Calculated properties

We ran r2SCAN with HSE06 band edges on a N substitutional on O in Ba1 La2 O5 Zn1 (I4/mcm) (16l site at (0.15, 0.65, 0.37)) and found that its E(-1/0) - E_VBM is 1.75 eV and its E_CBM - E(-1/0) is 2.90 eV.
We ran r2SCAN meta-GGA on the (0001) surface of NaLi3BaB6O12 (R-3) (ending in Ba over 3 O, from the bulk band edges) and found that its VBM depth below vacuum is 4.97 eV.
We ran r2SCAN meta-GGA on the (01-12) surface plane of La1 O12 Sb5 (R-3m) (SbO3-terminated, with O beneath, from the bulk band edges) and found that its electron affinity χ is 3.20 eV.
We ran r2SCAN meta-GGA on the P-Se pair (P_S–Se_S) in 2H-MoS2 (P6_3/mmc) (remark: P_S–Se_S(-1) has its parts in two layers) and found that its binding energy of the complex (isolated defects minus complex) for P_S^{-1} + Se_S^{0} → (P_S–Se_S)^{-1} is 0.03 eV.
When the (001) surface plane of Al2 Sn1 Te1 (I-42d) (terminated by a half-occupied layer of Al, with SnTe beneath, from the bulk band edges) is calculated with r2SCAN+rVV10, the VBM depth below vacuum is 5.36 eV.
When a Fe substitutional on Hf in Hf3 O8 Sr2 (C2/m) (Wyckoff site 4h, x = 0, y = 0.26, z = 0.5) is calculated with r2SCAN with HSE06 band edges, the no. of unpaired e⁻ (charge +2) is 4, the no. of unpaired e⁻ (charge +1) is 3, the no. of unpaired e⁻ (charge 0) is 4, the no. of unpaired e⁻ (charge -1) is 5, the no. of unpaired e⁻ (charge -2) is 4 and the no. of unpaired e⁻ (charge -3) is 3.
When the (110) surface plane of Se3 Zr1 (Cmcm) (Se-terminated, with Se and Zr beneath, from the bulk band edges) is calculated with HSE06 hybrid DFT, the VBM depth below vacuum is 5.41 eV.
We ran r2SCAN with HSE06 band edges on N on O's site in TbPO4 (I41/amd) and found that its no. of unpaired e⁻ (charge +1) is 2, its no. of unpaired e⁻ (charge 0) is 1 and its no. of unpaired e⁻ (charge -1) is 0.00.
When a random alloy of Sc0.25V0.75N (Fm-3m) is calculated with r2SCAN meta-GGA, the average Sc–N nearest-neighbor distance is 2.16 Å and the average V–N nearest-neighbor distance is 2.10 Å.
When the (10-10) surface of TiS (P-6m2) (ending in Ti over S and, on the other side, ending in S over Ti) is calculated with r2SCAN meta-GGA, the mean E_surf is 1.78 J m-2 and the mean surface stress (fxx + fyy)/2 (tension positive) is 1.3 N/m.
We ran r2SCAN+rVV10 on HgPdBr4 (P21/c) and found that its layer exfoliation energy is 13.0 meV/Å^2, its E_exf is 60 meV atom⁻¹ and its monolayer IP is 6.42 eV.
When a Hf interstitial in Hf2 N2 O1 (P1) is calculated with HSE06 hybrid DFT, the E(+3/+4) - E_VBM is 1.82 eV, the E_CBM - E(+3/+4) is 1.35 eV, the E(+2/+3) - E_VBM is 2.18 eV, the E_CBM - E(+2/+3) is 0.99 eV, the E(+1/+2) - E_VBM is 2.74 eV and the E_CBM - E(+1/+2) is 0.42 eV.
When a H interstitial in RbOH·H2O (Cmc2_1) is calculated with HSE06 hybrid DFT, the E(-1/+1) - E_VBM is 4.29 eV and the E_CBM - E(-1/+1) is 1.85 eV.
When the (010) surface plane of Au3 In1 (Pmmn) (terminated by a half-occupied layer of AuIn, with 2 Au beneath) is calculated with r2SCAN meta-GGA, the surface energy σ is 0.67 J m-2.
When the Sr-W pair (Sr_Hf–W_Hf) in ordered Hf0.5Zr0.5O2 (Pc) (ordered alloy) is calculated with r2SCAN meta-GGA (remark: the host may rearrange around Sr_Hf–W_Hf(+3); the host may rearrange around Sr_Hf–W_Hf(+2)), the E(+2/+3) - E_VBM is -0.20 eV.
We ran r2SCAN with HSE06 band edges on an As substitutional on Se in beta-Ga2Se3 (Cc) (4a (0.16, 0.08, 0.38), allowed μi giving the lowest defect ΔHf) (remark: further charges may be stable) and found that its formation energy in the +1 charge state with the Fermi level at the valence band maximum is 1.72 eV, its formation energy in the 0 charge state with the Fermi level at the valence band maximum is 0.99 eV and its formation energy in the -1 charge state with the Fermi level at the valence band maximum is 1.61 eV.
When an O substitutional on S in S7 Sb2 Ta2 (Imm2) (Wyckoff position 4d (0, 0.11, 0.85)) is calculated with r2SCAN+rVV10 with HSE06 band edges, the no. of unpaired e⁻ (charge +1) is 1 and the no. of unpaired e⁻ (charge 0) is 0.00.
We ran HSE06 hybrid DFT on a Co substitutional on Ge in As3 Cd2 Ge2 P1 (C2) and found that its E(-2/-1) - E_VBM is 0.34 eV and its E_CBM - E(-2/-1) is 0.47 eV.
When B on Si's site in Ga2SiSe (I-42d) (in the growth that favours it most) is calculated with r2SCAN with HSE06 band edges, the formation energy ΔEf with the Fermi level at the center of the bandgap is 0.66 eV.
When a Cr substitutional on Hf in Hf2 N2 Se1 (P6_3/mmc) is calculated with r2SCAN with HSE06 band edges, the no. of unpaired e⁻ (charge 0) is 2, the no. of unpaired e⁻ (charge -1) is 3 and the no. of unpaired e⁻ (charge -2) is 4.
We ran r2SCAN+rVV10 with HSE06 band edges on a Ni substitutional on As in alpha-As2Te3 (most favourable growth environment for this defect, position 4i, (x, y, z) = (0.29, 0, 0.86)) and found that its formation energy in the +1 charge state with the Fermi level at the valence band maximum is 0.52 eV, its formation energy in the 0 charge state with the Fermi level at the valence band maximum is 0.81 eV, its formation energy in the -1 charge state with the Fermi level at the valence band maximum is 1.23 eV, its formation energy in the -2 charge state with the Fermi level at the valence band maximum is 2.29 eV and its formation energy in the -3 charge state with the Fermi level at the valence band maximum is 3.63 eV.
We ran r2SCAN on a learned potential's paths on Ba migration by the interstitial mechanism in Ba3In2O6 (I4/mmm) (charge: 2, path: the easiest) and found that its E_mig is 0.71 eV.
We ran r2SCAN+rVV10 with HSE06 band edges on a N substitutional on O in I2 O1 Ta1 (C2/m) and found that its no. of unpaired e⁻ (charge 0) is 1 and its no. of unpaired e⁻ (charge -1) is 0.00.
We ran r2SCAN with HSE06 band edges on a missing S atom in Ge1 Li2 S4 Sr1 (I-42m) (remark: further charges may be stable) and found that its ZPL of the conduction-band-to-defect transition (initial charge state +1) is 2.13 eV, its dFC (electron capture, initial charge state +1) is 0.94 eV, its ⟨ħω⟩ (e⁻ capture, initial q = +1) is 32 meV, its lower bound to the Huang-Rhys S factor for electron capture at a centre in charge state +1 is 29.4, its classical CC-diagram barrier to nonradiative electron trapping by a defect of charge +1 is 0.38 eV and its luminescence peak if a centre of charge +1 captures an electron radiatively is 1.19 eV.